r²SCAN gives the Mn-Co-Al compound MnCo5Al4 (P4/mmm) (remark: the magnetic order is undecided) a maximum atomic magnetic moment μ_max of 3.16 μB, a μ0M of 0.49 T, a Fermi-level spin polarization magnitude of 41 % and an energy change from FM to the most stable non-FM ordering of 0.0 meV per magnetic atom.

r²SCAN predicts that Sc6Mg3O (R-3m) (remark: the magnetic order is undecided) has a maximum atomic magnetic moment μ_max of 0.30 μB, a μ0M of 0.24 T, a Fermi-level spin polarization magnitude of 14 % and an energy change from FM to the most stable non-FM ordering of 4 meV per magnetic atom.

r2SCAN+U gives the sodium chromium tungsten oxide NaCrW2O8 (P2/c) a maximum atomic magnetic moment μ_max of 2.41 μB, a μ0M of 0.00 T and an energy change from FM to the most stable non-FM ordering of -5 meV per magnetic atom.

r²SCAN gives antiperovskite Mn3PtN (Pm-3m) a maximum atomic magnetic moment μ_max of 3.39 μB, a μ0M of 0.00 T, a Fermi-level spin polarization magnitude of 0.00 % and an energy change from FM to the most stable non-FM ordering of -109 meV per magnetic atom.

r2SCAN+rVV10 predicts that the Ba-Ni-Ag compound Ba6NiAg2 (Amm2) (remark: the magnetic order is undecided) has a maximum atomic magnetic moment μ_max of 0.11 μB, a μ0M of 0.02 T and a Fermi-level spin polarization magnitude of 2 %.

r2SCAN+rVV10 predicts that the Pr-Sn-Bi compound Pr4SnBi2 (I-42d) (remark: 4f moments left out; the magnetic order is undecided) has a maximum atomic magnetic moment μ_max of 0.20 μB, a μ0M of 0.09 T, a Fermi-level spin polarization magnitude of 35 % and an energy change from FM to the most stable non-FM ordering of 3 meV per magnetic atom.

r²SCAN predicts that the Fe-Ga-Sn compound Fe3GaSn2 (P6/mmm) has a maximum atomic magnetic moment μ_max of 2.47 μB, a μ0M of 0.00 T, a Fermi-level spin polarization magnitude of 0.00 % and an energy change from FM to the most stable non-FM ordering of -15 meV per magnetic atom.

r²SCAN gives the barium ruthenium oxide Ba3Ru2O9 (R-3m) a maximum atomic magnetic moment μ_max of 0.88 μB, a μ0M of 0.00 T and a Fermi-level spin polarization magnitude of 0.00 %.

r²SCAN predicts that the Ti-V-Mo compound Ti3VMo (R3m) has a maximum atomic magnetic moment μ_max of 1.56 μB, a μ0M of 0.00 T, a Fermi-level spin polarization magnitude of 0.00 % and an energy change from FM to the most stable non-FM ordering of -5 meV per magnetic atom.

r2SCAN+U predicts that Li4Co3FeP4O16 (Pm) has a maximum atomic magnetic moment μ_max of 3.45 μB, a μ0M of 0.04 T and an energy change from FM to the most stable non-FM ordering of -9 meV per magnetic atom.

r²SCAN predicts that the Mn-Co compound Mn4Co3 (R-3) has a maximum atomic magnetic moment μ_max of 3.44 μB, a μ0M of 1.83 T, a Fermi-level spin polarization magnitude of 85 % and an energy change from FM to the most stable non-FM ordering of -116 meV per magnetic atom.

r2SCAN+U gives the cesium manganese iron fluoride CsMnFeF6 (Imma) a maximum atomic magnetic moment μ_max of 4.18 μB, a μ0M of 0.00 T and an energy change from FM to the most stable non-FM ordering of -75 meV per magnetic atom.

r²SCAN predicts that ZnMn2Te4 (Fd-3m) has a maximum atomic magnetic moment μ_max of 4.13 μB, a μ0M of 0.49 T, a Fermi-level spin polarization magnitude of 99 % and an energy change from FM to the most stable non-FM ordering of 68 meV per magnetic atom.

r2SCAN+U predicts that the lithium chromium vanadium oxide Li3CrV2O6 (C2/m) has a maximum atomic magnetic moment μ_max of 2.41 μB, a μ0M of 0.00 T and an energy change from FM to the most stable non-FM ordering of -56 meV per magnetic atom.

HSE predicts that the silver chromium oxide Ag2CrO2 (P-3m1) has a maximum atomic magnetic moment μ_max of 2.42 μB, a μ0M of 0.50 T and an energy change from FM to the most stable non-FM ordering of 7 meV per magnetic atom.

r2SCAN+rVV10 gives Mg3MnTe4 (P-3m1) a maximum atomic magnetic moment μ_max of 4.47 μB, a μ0M of 0.00 T and an energy change from FM to the most stable non-FM ordering of -7 meV per magnetic atom.